rev-vdW-DF2 predicts that CCHCC/Ru(10-11) (remark: this method missed its lab check) has a formation energy (against CH4(g) and H2(g)) of 4.12 eV. HISS + one-dimensional multiphonon theory with HSE06 coupling gives a Va_Ga center in InGaZnO4 in P2/m, monoclinic (cation-ordered structure, total magnetic moment 1 μB for q = 0 and 0 μB for q = -1) (remark: one charge is never the lowest (negative U); the same atoms are lower as another defect; from an extrapolated curve; near or past the s-wave limit, so it only shows fast capture; depends on where the coupling is taken; such values missed their lab check badly, and real capture can be far faster) a direct multiphonon capture cross-section at 300 K (hole capture at charge -1) of 1.6e-15 cm². r²SCAN predicts that fluorite AuAl2(110) roughened by 0.5 monolayer of its own atoms on random lattice sites (ensemble average over 2 supercells, each 153 Å² in surface area) (remark: not checked against measurements; the bare face reconstructs in this cell) has a fraction of reflected electrons that keep their in-plane wavevector of 0.31 and a fraction of electrons reflected into another band of 0.46. r²SCAN with HSE06 band edges predicts that a Mo_Ti center in tausonite (SrTiO3) (remark: a further charge may be stable) has a highest stable charge of 2 e and a lowest stable charge of -1 e. r²SCAN predicts that F at the coincidence-lattice interface between Ir(111) and Si-terminated 3C-SiC(111) (areal solute density 1/0.77 nm⁻², commensurate 4:3 surface cells, θ = 30°, ε(SiC) = 1.9%, 1.9%) (remark: not checked against measurements; an idealized interface, with no sites tried inside the SiC) has a segregation energy from a substitutional site in bulk Ir (negative if bound) (most stable site) of -2.62 eV. HSE06 predicts that the Mg_Hf-Cu_i associate in monoclinic HfO2 (lowest-energy configuration for each charge state) (remark: not checked against measurements) has a lowest principal value of the elastic dipole (positive if it expands the crystal) (charge -1, Fermi level at the valence band top) of 2.8 eV, a middle principal value of the elastic dipole (positive if it expands the crystal) (charge -1, Fermi level at the valence band top) of 4.9 eV and a highest principal value of the elastic dipole (positive if it expands the crystal) (charge -1, Fermi level at the valence band top) of 10.1 eV. ωB97M-V/SMD//B3LYP-D4 gives H3PO4-induced Ta–N bond rupture in the oxidized tantalum nitride surface model TaO(OH)2-NHTaO(OH)2 under aqueous conditions (with 3 extra explicit water molecules and 1 M etchant, route where the new group first attaches to the metal) (remark: this method missed its lab check; includes the metal's uptake of water; the metal may hold too few waters; forms with a further bridge, which can be much lower, were left out) an electronic energy of the reactant complex relative to the separated reactants of -191.9 kJ/mol, an electronic energy of the first transition state relative to the separated reactants (Ta-O forms) of -170.2 kJ/mol, an electronic energy of the intermediate relative to the separated reactants (with the bond whole and a new group other than water on the metal) of -211.6 kJ/mol, an electronic energy of the second transition state relative to the separated reactants (Ta-N breaks) of -166.2 kJ/mol and an electronic energy of the product complex relative to the separated reactants of -246.2 kJ/mol. transition-state theory on HSE06-D3(BJ)//r²SCAN+rVV10 predicts that the reaction Ru(tmm)(CO)3 → Ru(tmm)(CO)2* + CO (Ru(tmm)(CO)3 = tricarbonyl(trimethylenemethane)ruthenium) on SiO2 (amorphous, dried, strained exposed Si, 1.4 free OH/nm²) (1.45 nm² periodic slab, gas held at 10 Pa) (remark: r2SCAN+rVV10 missed its lab check on sticking probabilities; a lower path may exist; one patch of a glass that a learned potential made; the slab has a lower form; with estimated vibrations) has a log10 of the net rate per site in s⁻¹, ignoring competing reactions (150 °C) of -15.2, a log10 of the net rate per site in s⁻¹, ignoring competing reactions (250 °C) of -12.5, a log10 of the net rate per site in s⁻¹, ignoring competing reactions (350 °C) of -10.6 and a log10 of the net rate per site in s⁻¹, ignoring competing reactions (450 °C) of -9.3. GGA-PBEsol predicts that Y3Cu4Sn4 in Immm, orthorhombic (r2SCAN-relaxed structure, a < b < c) has a ballistic conductance per area (across the (111) plane) of 0.264 ×10¹⁵ S/m². HSE06 predicts that As on Al's site in wurtzite AlN in P63mc (in its lowest form at each charge) (remark: not checked against measurements) has a transition level above the valence band top at a hydrostatic volume change of -1.5% (+2/0) of 3.344 eV, a transition level above the valence band top at a hydrostatic volume change of +1.5% (+2/0) of 3.217 eV, a transition level above the valence band top at -2% biaxial strain in the (001) plane (+2/0) of 3.452 eV, a transition level above the valence band top at +2% biaxial strain in the (001) plane (+2/0) of 3.088 eV, a transition level above the valence band top at -1% strain under uniaxial stress along [100] in the most favourable orientation (+2/0) of 3.316 eV and a transition level above the valence band top at +1% strain under uniaxial stress along [100] in the most favourable orientation (+2/0) of 3.244 eV. r²SCAN+rVV10//rev-vdW-DF2 gives the reaction MoI3* → MoI2* + I* on Mo(111) (remark: this method puts whole depositions too far uphill) a reaction energy (each species adsorbed separately) of 0.00 eV. rev-vdW-DF2//r²SCAN+rVV10 predicts that the reaction O-H* + Sn(tBu)(NMe2)3 → O-Sn(tBu)(NMe2)2* + HNMe2 (first ligand exchange) on hydroxyl-terminated β-Ga2O3(010), 5.8 terminal OH and 5.8 bridging OH per nm² (1.37 nm² surface cell) (remark: not checked against measurements; includes a rearrangement after desorption; other bonds change too) has a desorption energy of the gaseous product of 0.02 eV. transition-state theory on r²SCAN+rVV10 gives the reaction Zn(CH3)2(g) → ZnCH3* + CH3* (dissociative adsorption) at the two atoms of one dimer (bare As and bare As) on adsorbate-free c(4×4)β GaAs(001) (for the centre dimer of a block in a cell of 1.28 nm²) (remark: this method missed its lab check on barriers; other bonds change too) a log10 of the rate of crossing the barrier in s⁻¹ (from the gas at 1 Torr, per free site, 400 °C) of -3.9, a log10 of the rate of crossing the barrier in s⁻¹ (from the gas at 1 Torr, per free site, 550 °C) of -2.7, a log10 of the rate of crossing the barrier in s⁻¹ (from the gas at 1 Torr, per free site, 700 °C) of -1.9, a log10 of the rate constant of crossing the barrier in s⁻¹ (from the adsorbed state, 400 °C) of 3.6, a log10 of the rate constant of crossing the barrier in s⁻¹ (from the adsorbed state, 550 °C) of 5.3 and a log10 of the rate constant of crossing the barrier in s⁻¹ (from the adsorbed state, 700 °C) of 6.5. PBE0-D3(BJ)//ωB97X-D3(BJ) predicts that gaseous HtBu-amd (name: N,N'-di-tert-butylacetamidine) has a vertical ionization energy of 7.67 eV and an adiabatic ionization energy of 7.18 eV. r²SCAN gives the asymmetric 54.0° grain boundary (-2 -11 8)/(-4 -1 2) (Σ63) in fcc Rh (remark: not checked against measurements) a grain boundary energy of 1.62 J/m². LDA + Kubo-Greenwood on PBEsol geometries gives a-Ta2N (static configuration from a melt quench) (remark: the same calculation in r2SCAN missed its lab check on glasses; a learned potential made the glass) a residual resistivity of 198 μΩ cm. r²SCAN gives an O vacancy holding one H in amorphous In-Ga-Zn oxide (In:Ga:Zn = 1:3:6) (charge +1, with H bonded to Zn at 1.65 Å, Zn at 1.68 Å, and 2.76 Å from the nearest O) (remark: a learned potential made the glass; this method's wavenumbers just missed their lab check) a highest harmonic wavenumber of H of 1718 cm-1 and a Bader charge of H of -0.44 e. CCSD(T)//PBE0-D3(BJ) predicts that the gas-phase reaction ScEt3 + NH3 → ScEt2(NH2) + C2H6 (remark: not checked against measurements) has a reaction enthalpy at 298 K of -123.4 kJ/mol. rev-vdW-DF2 gives the elementary step CH3I* → CH3* + I* at the Al/Rh-terminated (110) surface of RhAl a C-I distance in the transition state (breaking bond) of 2.90 Å, a magnitude of the transition state's imaginary frequency (rigid slab) of 282 cm-1, a net Bader charge on the adsorbate in the transition state of -0.24 e and a zero-point correction to the forward barrier of -0.09 eV. CCSD(T)//ωB97X-D3(BJ) gives the gas-phase EI fragmentation pathway RuI(CO)3 + e⁻ → Ru(CO)3 + I⁺ + 2e⁻ (remark: not checked against measurements; includes a large, rough spin-orbit shift) a thermochemical threshold energy at 0 K of 12.66 eV. scalar-relativistic r²SCAN gives an isolated pair of neutral Ni and Ga atoms (lowest electronic state found, spin-unrestricted) a net number of unpaired spins (0.25 Å apart) of 1, a net number of unpaired spins (0.3 Å apart) of 3, a net number of unpaired spins (0.35 Å apart) of 1, a net number of unpaired spins (0.4 Å apart) of 1, a net number of unpaired spins (0.45 Å apart) of 1 and a net number of unpaired spins (0.5 Å apart) of 1. DD-PBE0 on HSE06 geometries predicts that the Sb_Si-N_i associate in diamond cubic Si in Fd-3m, cubic (charge +1, spin 1/2, about Cs symmetry, nucleus: N with 3 Si at 1.73 to 1.77 Å, part of the defect, 1.73 Å from the atom with the most spin) (remark: sensitive to the k-mesh; rough, as it's sensitive to the k-mesh) has an isotropic ¹⁴N hyperfine coupling a of 3.60 MHz and an axial ¹⁴N hyperfine coupling b (A∥ = a + 2b) of 0.87 MHz. r²SCAN+rVV10 predicts that the reaction HfCp(NMe2)3 → C11H22HfN3* + H* (by C-H scission; HfCp(NMe2)3 = (cyclopentadienyl)tris(dimethylamido)hafnium) at a full inhibitor layer of 1,3-dimethylimidazol-2-ylidene (bound by IMe → C5H7N2* + ½ H2; 3.4 per nm²) on clean (110) facet of W (1.48 nm² supercell) (remark: not checked against measurements; an unconfirmed saddle) has a transition-state energy (relative to the separated reactants) of 1.06 eV, an activation barrier (from the adsorbed state) of 1.90 eV and a shift of the transition-state energy by the inhibitor (inhibited less uninhibited surface, each at its best site) of 4.27 eV. r²SCAN-D4/SMD//B3LYP-D4 with no outer waters predicts that the aqueous conversion of [WO(C4H4O5)(OH)2] (distorted octahedral, singlet, ligand bound by 1 alcohol O and 2 carboxyl O, protonated at carboxyl O) to [WO(C4H4O5)(OH)2(H2O)] (octahedral, singlet, ligand bound by 1 alcohol O and 1 carboxyl O, protonated at carboxyl O) (balanced by liquid water; ligand, in any protonation state: L-malate) (remark: not checked against measurements) has a standard Gibbs energy change at 25 °C of 5.1 kJ/mol. rev-vdW-DF2 with HSE06 band edges gives a Be_Si center in 3C-SiC in F-43m, cubic (using elemental reference phases for the atomic chemical potentials) (remark: not checked against measurements) a formation energy with Fermi level in mid gap of 3.33 eV and a most stable charge with Fermi level in mid gap of -1 e. ωB97X-D3(BJ) gives the formation of RuH(CH2CHCHCH2)(NH2)(CO)2 from Ru(CH2CHCHCH2)(CO)2 and NH3 by gas-phase oxidative addition (remark: a species has a lower, rearranged form) a reaction entropy at 298 K and 1 bar of -151.3 J/(mol K) and a zero-point contribution to the reaction enthalpy of 2.9 kJ/mol. PBE0-D4//rev-vdW-DF2 gives the sublimation Al2(C12H27O4Si)2(Me)4(s) → Al2(C12H27O4Si)2(Me)4(g) (C12H27O4Si has SMILES CC(C)(C)O[Si]([O-])(OC(C)(C)C)OC(C)(C)C) (molecular crystal, space group Pnn2, 2 formula units per primitive cell) (remark: the same calculation in rev-vdW-DF2 missed its lab check on differences between like compounds) a static sublimation energy (no vibrations) of 131.9 kJ/mol, a sublimation enthalpy at 298 K (estimated as the static energy minus 2RT) of 127.0 kJ/mol and a D4 dispersion part of the static sublimation energy of 158.3 kJ/mol. G₀W₀@r²SCAN + r²SCAN relaxation energies predicts that interstitial As in Si2ON2 in Cmc21 (remark: a lower state may be missing; an unsure finite-size correction; the host's gap may be too narrow; not converged with the cell's size; not checked against measurements) has a transition level above valence band (+3/+2) of 0.87 eV, a transition level above valence band (+2/+1) of 2.25 eV and a transition level above valence band (-1/-3) of 5.57 eV. optB88-vdW//rev-vdW-DF2 gives IrOCp adsorbed on Ir(211) (remark: the same calculation in rev-vdW-DF2 missed its lab check; some starts fell apart, so it may be short-lived) a formation energy (against Ir(s), CH4(g), H2O(g) and H2(g)) of 4.43 eV. RPBE//rev-vdW-DF2 predicts that the elementary step CH3N(C)CH2CH2N(C)CH3* → CH3N(C)CH2CH2N(C)CH2* + H* at the Al/Co-terminated (110) surface of CoAl (remark: not checked against measurements) has a reaction energy (each species adsorbed separately) of 0.57 eV. RPBE//rev-vdW-DF2 predicts that SiCH3(ads) on Al-terminated CuAl2(001), θ phase (remark: the same calculation in rev-vdW-DF2 missed its lab check) has a formation energy (against CH4(g), SiH4(g) and H2(g)) of 0.18 eV. RPBE//rev-vdW-DF2 gives the elementary step *H2O + *O → 2 *OH on the Si-terminated (111) surface of CoSi2 (remark: not checked against measurements) a reaction energy (each species adsorbed separately) of -0.93 eV.